| formula | symmetry | case | functional | remark | result |
|---|---|---|---|---|---|
| gas-phase dissociative electron attachment e⁻ + MoO2Cl2(NHMe2) → MoOCl2(NHMe2)⁻ + O | - | - | B2GP-PLYP-D3(BJ)//ωB97X-D3(BJ) | not checked against measurements | 0 K thermochemical threshold energy 5.03 eV |
| 4H-SiC (P63mc) with Ge on 1.56% of the C sites (7.6×10²⁰ cm⁻³) | - | periodic array of neutral dopants, site beside 4 Si (quasi-cubic), at the undoped r2SCAN lattice, site symmetry 3m, no spin-orbit coupling | TASK on r2SCAN geometries | not checked against measurements; another form is close in energy, and other methods may prefer it | doping-induced shift of the lowest level of the split conduction band edge -0.043 eV; spectral weight of the lowest sublevel of the split CBM 27 %; dopant-induced shift of the second-lowest CBM sublevel -0.003 eV; spectral weight of the second-lowest level formed by splitting of the conduction band edge E<sub>c</sub> 61 % |
| NH<sub>3</sub> adsorbed on Si(111) with monolayer CH<sub>3</sub> termination of the top Si atoms | - | undissociated, 0.87 molecules/nm² | r2SCAN+rVV10 | - | shortest non-bonded adsorbate N to surface H distance 2.73 Å; maximum adsorption-induced N–H bond length change 0.001 Å |
| thermal ALD of RuSi on Ru/Si-terminated CsCl-type RuSi(110) from Ru(acac)3, then SiH2Cl2 | - | doses: 10 Pa for 2 s then 100 Pa for 10 s, with 5 s purges, acac: acetylacetonate | a mean-field microkinetic model on optB88-vdW//rev-vdW-DF2 (worse than guessing on published processes) | this model missed its lab check; the model has no sink for the precursor's carbon, so any that stays limits growth; some by-products' volatility is assumed; saturation is unsure, as dense layers rebuild the surface; no growth of RuSi, with solid SiO2 favoured; that may be false, as this functional puts deposition too far uphill; not yet steady | net Ru deposition per ALD cycle at 200 °C 0.00 atoms/nm²; net Si deposition per ALD cycle at 200 °C 0.00 atoms/nm² |
| reaction Ru(cymene)(chd)* → Ru(chd)* + cymene* on Ru(10-15) | - | chd: 1,3-cyclohexadiene, cymene: p-cymene | optB88-vdW//rev-vdW-DF2 | the same calculation in rev-vdW-DF2 missed its lab check; the barrier may be far too high, as the path may not begin at the reactant's lowest pose | intrinsic activation energy of the surface step, from the adsorbed reactant 1.04 eV; transition-state energy referenced to the vapor-phase reactant -4.46 eV |
| aqueous complex-formation reaction Ag(H<sub>2</sub>O)<sub>5</sub>⁺ + C<sub>2</sub>H<sub>3</sub>O<sub>2</sub>⁻ = Ag(C<sub>2</sub>H<sub>3</sub>O<sub>2</sub>)(H<sub>2</sub>O)<sub>2</sub>⁰ + 3 H<sub>2</sub>O | - | ligand, in any protonation state: acetate | r2SCAN-D4/SMD//B3LYP-D4 with no outer waters | the same calculation in ωB97M-V/SMD missed its lab check; the method's mean absolute error on like measurements is 8.8 log units; a structure keeps a stray imaginary mode | log stability constant (log₁₀ K) at 25 °C 6.2 |
| clean TiN(100) | - | reaction [C4H10O3P]* + Ru(tmm)(CO)3 → [C4H10O3P]Ru(tmm)(CO)2* + CO (Ru(tmm)(CO)3 = tricarbonyl(trimethylenemethane)ruthenium) at a full inhibitor layer of butylphosphonic acid (bound by BuPO3H2 → PC4H10O3* + ½ H2; 5.6 per nm²), cell footprint 1.78 nm², gas pressure set to 10 Pa | transition-state theory on r2SCAN+rVV10 | not checked against measurements; from a constrained structure, not a true saddle; its electronic state is in doubt; with estimated vibrations | Arrhenius E<sub>a</sub> of the reaction from the adsorbed state at 250 °C 9.15 eV; log10(ν / s⁻¹) of the reaction out of the adsorbed state at 250 °C 11.3; log10 of the first-order rate constant for reaction of the adsorbed species, in s⁻¹, at 250 °C -76.9 |
| gas-phase electron-impact dissociative ionization e + HfOI → HfI⁺ + O + 2e | - | - | ωB97M-V//ωB97X-D3(BJ) | not checked against measurements; spin-contaminated | 0 K thermochemical threshold energy 14.31 eV |
| diamond-cubic Ge | - | interstitial Li (Li<sub>i</sub>), lowest formation energy configuration for each q | HSE06 | - | Ω<sub>rel</sub> for q = +1 with E<sub>F</sub> at the valence-band maximum 8.4 Å3; relaxation volume in charge state +1 with the Fermi level at the conduction band minimum 16.5 Å3; dE_f/dε_∥ ((001) biaxial strain, tension positive, charge state +1, E<sub>F</sub> = E<sub>VBM</sub>) -49 meV/%; ∂E<sub>form</sub>/∂ε for [110] uniaxial loading with free lateral relaxation, tensile strain positive, charge +1, Fermi energy at the VBM -24 meV/% |
| polar o-ZrO<sub>2</sub> with 3.12% of the cations replaced by Be and 1.56% of the O sites left vacant as compensation | - | stress-free, single Zr<sub>31</sub>BeO<sub>63</sub> special quasirandom structure, lowest-barrier path found without constraints for polarization reversal in 32 formula units | r2SCAN+rVV10 | - | volume per cation site (TS) 33.98 Å3; theoretical band gap (at the transition state) 4.4 eV |
| TiF<sub>3</sub>–OTi(OH)<sub>3</sub> molecule in water | - | before the bond indicated by the dash is attacked | ωB97M-V/SMD//B3LYP-D4 | - | Ti-O Wiberg bond order (bond to the leaving group) 1.2; IAO atomic charge at the Ti centre 1.69 e; IAO charge on the leaving O -0.71 e; E<sub>HOMO</sub> -11.750 eV; LUMO energy (may be a diffuse state) 0.030 eV |
| glassy In<sub>2</sub>O<sub>3</sub> | - | In atom (bonded to 6 O; 3.39 Å from the defect) at an O vacancy holding one H (charge -1; as H on metal; the missing O was bonded to 3 In; nearest metals In at 1.4 Å, In at 1.9 Å, In at 2.3 Å, In at 3.1 Å and In at 3.8 Å) | r2SCAN | not checked against measurements; a learned potential made the glass; metals trap two of the electrons, and in HSE06 such forms are almost never as stable as charge +1; without the cell's charged background, about 0.2 eV higher per unit of positive charge; with the core hole its sign may differ | initial-state contribution to the In 1s binding energy shift from the average over In atoms in the defect-free film -0.02 eV; initial-state chemical shift of the In 1s XPS binding energy from the same atom's defect-free value 0.18 eV |
| Al | No. 225 | F<sub>i</sub> diffusion | r2SCAN + harmonic transition-state theory | not checked against measurements; most of the impurity would be trapped at vacancies, so a measured diffusivity would be lower | log₁₀ D (D in m²/s) at 100 °C -14.7; log₁₀ D (D in m²/s) at 400 °C -11.2; log₁₀ D (D in m²/s) at 800 °C -9.5; diffusion activation energy Q (from the slope of the Arrhenius plot at 400 °C) 0.58 eV; common logarithm of the diffusion frequency factor D₀ in m²/s at 400 °C -6.8 |
| amorphous InGaZnO4 of low density (4.75 g/cm³) | - | Ga atom (bonded to 5 O; to 4 O without the defect; 3.33 Å from the defect) at interstitial H (charge -1; as a hydroxyl; nearest metals Zn at 2.5 Å, In at 2.9 Å, Ga at 3.3 Å, Ga at 3.4 Å and Zn at 3.6 Å) | r2SCAN | such values missed their lab check; a learned potential made the glass; it may ionize in a larger cell; metals trap two of the electrons, and in HSE06 such forms are almost never as stable as charge +1 | ⁷¹Ga QCC (C_Q) -16.9 MHz; η<sub>Q</sub> 0.15 |
| single Ru adatom on W(110) with Ni in a quarter of its top layer | - | - | transition-state theory on r2SCAN+rVV10 | not checked against measurements; the added element's arrangement is assumed | single-path hopping rate in the most favourable direction at 25 °C 0.00056 s⁻¹; single-path hopping rate in the most favourable direction at 100 °C 0.76 s⁻¹; single-path hopping rate in the most favourable direction at 250 °C 2900 s⁻¹; single-path hopping rate in the most favourable direction at 400 °C 280000 s⁻¹ |
| gaseous SbO2 | - | name: antimony dioxide | binary-encounter-Bethe (BEB) theory on Hartree-Fock orbitals with an ωB97M-V threshold | not checked against measurements | ⟨σ<sub>ion</sub> v⟩ for Maxwellian electrons at kT_e = 2 eV 1.1e-16 m³/s; ⟨σ<sub>ion</sub> v⟩ for Maxwellian electrons at kT_e = 3 eV 9.6e-16 m³/s; ⟨σ<sub>ion</sub> v⟩ for Maxwellian electrons at kT_e = 5 eV 6.8e-15 m³/s; ⟨σ<sub>ion</sub> v⟩ for Maxwellian electrons at kT_e = 10 eV 3.8e-14 m³/s |